Computed values

Task: estimate the r2SCAN meta-GGA result for Ir₃Pd (space group Pmmn, orthorhombic).
Answer: mass density 19.70 g/cm3, ⟨dNN⟩ 2.685 Å, a-axis lattice constant 4.466 Å, lattice constant b 5.475 Å, c 4.709 Å and average nearest-neighbor distance at the 12-coordinate Ir site 2.730 Å

Q: What does HSE06 hybrid DFT give for Zn₅Hg₂Se₇ (space group R3m, rhombohedral)?
A: The mass density is 6.114 g/cm3, the ⟨dNN⟩ is 2.492 Å, the a-axis lattice constant is 4.117 Å, the c is 71.11 Å and the average nearest-neighbor distance at the 4-coordinate Zn site is 2.491 Å.

Task: estimate the r2SCAN meta-GGA result for G-phase MnAl₁₂ (+1.5% biaxial strain in the (001) plane).
Answer: mass density 3.031 g/cm3, ⟨dNN⟩ 2.655 Å, shortest Mn–neighbor distance in the first coordination shell 2.641 Å, maximum first-shell bond length around manganese 2.665 Å and strain perpendicular to the (001) plane -0.843 %

Q: What does r2SCAN meta-GGA give for FePd₃Ag (space group Cmcm, orthorhombic)?
A: The mass density is 10.76 g/cm3, the ⟨dNN⟩ is 2.704 Å, the a-axis lattice constant is 4.008 Å, the lattice constant b is 18.68 Å, the c is 3.985 Å and the average nearest-neighbor distance at the 12-coordinate Ag site is 2.754 Å.

Task: estimate the DFT (PBEsol) result for SrCuSb (space group P4/nmm, tetragonal).
Answer: mass density 6.106 g/cm3, ⟨dNN⟩ 2.863 Å, a-axis lattice constant 4.572 Å, c 7.100 Å and average nearest-neighbor distance at the 4-coordinate Sb site 2.720 Å

Q: What does DFT (PBEsol) give for CsNa2AsSe4 (space group I-42m)?
A: The mass density is 3.767 g/cm3, the ⟨dNN⟩ is 2.640 Å, the a-axis lattice constant is 7.538 Å, the c is 8.838 Å and the average nearest-neighbor distance at the 4-coordinate As site is 2.334 Å.

Q: What does r2SCAN meta-GGA give for La₄BiAs₂Te (space group P1̄, triclinic)?
A: The mass density is 6.647 g/cm3, the ⟨dNN⟩ is 3.142 Å, the a-axis lattice constant is 9.006 Å, the lattice constant b is 9.022 Å and the c is 9.033 Å.

Q: What does r2SCAN meta-GGA give for CoNi₃Au₂Sn₈ (space group Pm, monoclinic)?
A: The mass density is 9.567 g/cm3, the ⟨dNN⟩ is 2.622 Å, the a-axis lattice constant is 7.308 Å, the lattice constant b is 4.215 Å, the c is 9.219 Å and the β (conventional cell) is 105.2 degrees.

Task: estimate the r2SCAN meta-GGA result for NaCu₃S₂ (space group R3̄m, rhombohedral).
Answer: mass density 4.718 g/cm3, ⟨dNN⟩ 2.441 Å, a-axis lattice constant 3.891 Å, c 22.37 Å and average nearest-neighbor distance at the 4-coordinate S site 2.446 Å

Task: estimate the r2SCAN+rVV10 result for MnPt2Se6 (space group C2/m) (spins alternating (010) planes).
Answer: mass density 7.581 g/cm3 and ⟨dNN⟩ 2.500 Å

Task: estimate the r2SCAN meta-GGA result for NbVPt14 (space group Imm2).
Answer: mass density 19.46 g/cm3, ⟨dNN⟩ 2.755 Å, a-axis lattice constant 5.531 Å, lattice constant b 9.236 Å, c 9.604 Å and average nearest-neighbor distance at the 12-coordinate Nb site 2.789 Å

Q: What does r2SCAN meta-GGA give for Sr₂AgO₂I (space group R3̄m, rhombohedral)?
A: The mass density is 4.902 g/cm3, the ⟨dNN⟩ is 2.405 Å, the a-axis lattice constant is 4.081 Å, the c is 31.14 Å and the average nearest-neighbor distance at the 6-coordinate I site is 3.462 Å.

Task: estimate the r2SCAN meta-GGA result for CoIrAl (space group F4̄3m, cubic).
Answer: mass density 9.653 g/cm3, ⟨dNN⟩ 2.495 Å, a-axis lattice constant 5.763 Å and average nearest-neighbor distance at the 8-coordinate Ir site 2.495 Å

Task: estimate the r2SCAN+D3(BJ) result for Bi₂Sb₂Se₃Te₃ (space group R3m, rhombohedral) (R3m order with 0% unlike pairs).
Answer: mass density 6.912 g/cm3, ⟨dNN⟩ 2.964 Å, a-axis lattice constant 4.210 Å and c 120.3 Å

Q: What does rVV10 give for Cu₂RhBr₆ (space group R3̄, rhombohedral)?
A: The mass density is 5.385 g/cm3, the ⟨dNN⟩ is 2.561 Å, the a-axis lattice constant is 6.558 Å and the average nearest-neighbor distance at the 2-coordinate Br site is 2.594 Å.

Q: What does r2SCAN meta-GGA give for TiAgB (space group P3̄m1, trigonal)?
A: The mass density is 7.008 g/cm3, the ⟨dNN⟩ is 2.314 Å, the a-axis lattice constant is 3.011 Å, the c is 10.05 Å and the average nearest-neighbor distance at the 12-coordinate Ag site is 2.956 Å.

Q: What does HSE06 hybrid DFT give for Li2TlCl5 (space group I4mm)?
A: The mass density is 2.087 g/cm3, the ⟨dNN⟩ is 2.455 Å, the a-axis lattice constant is 6.971 Å and the average nearest-neighbor distance at the 10-coordinate Li site is 3.623 Å.

Task: estimate the r2SCAN+D3(BJ) result for zinc aluminum selenide (space group R3̄m, rhombohedral).
Answer: mass density 4.443 g/cm3, ⟨dNN⟩ 2.383 Å, a-axis lattice constant 3.834 Å and average nearest-neighbor distance at the 6-coordinate Zn site 2.599 Å
In the lab, ZnAl2Se4 (chalcopyrite type, I-4) shows a density of 4.37 g/cm³.

Task: estimate the DFT (PBEsol) result for Mg₃SeTe₂ (space group P3̄m1, trigonal).
Answer: mass density 4.727 g/cm3, ⟨dNN⟩ 2.858 Å, a-axis lattice constant 4.071 Å, c 9.965 Å and mean first-shell distance at the Mg site 2.858 Å

Q: What does r2SCAN meta-GGA give for HfInTe₂ (space group R3̄m, rhombohedral)?
A: The mass density is 6.766 g/cm3, the ⟨dNN⟩ is 2.982 Å, the a-axis lattice constant is 3.905 Å, the c is 30.58 Å and the average nearest-neighbor distance at the 3-coordinate Te site is 2.867 Å.

Q: What does DFT (PBEsol) give for vanadium digermanide (space group Fddd, orthorhombic)?
A: The mass density is 7.569 g/cm3, the ⟨dNN⟩ is 2.555 Å, the a-axis lattice constant is 4.785 Å, the lattice constant b is 8.375 Å, the c is 8.592 Å and the average nearest-neighbor distance at the 10-coordinate V site is 2.689 Å.

Task: estimate the DFT (PBEsol) result for Li2ZnSiS4 (space group I-4).
Answer: mass density 2.566 g/cm3, ⟨dNN⟩ 2.230 Å, a-axis lattice constant 5.533 Å, c 9.960 Å and average nearest-neighbor distance at the 4-coordinate Li site 2.421 Å

Task: estimate the r2SCAN+D3(BJ) result for C₁₆F₈I₂ (space group P2₁/c, monoclinic) (at 8 GPa).
Answer: mass density 3.286 g/cm3, ⟨dNN⟩ 1.369 Å, shortest C–neighbor distance in the first coordination shell 1.213 Å, maximum first-shell bond length around carbon 1.405 Å and volumetric change -22.42 %

Q: What does r2SCAN meta-GGA give for Zr₂CrAu (space group P4/mmm, tetragonal)?
A: The mass density is 9.798 g/cm3, the ⟨dNN⟩ is 2.834 Å, the a-axis lattice constant is 3.316 Å, the c is 6.649 Å and the average nearest-neighbor distance at the 8-coordinate Cr site is 2.790 Å.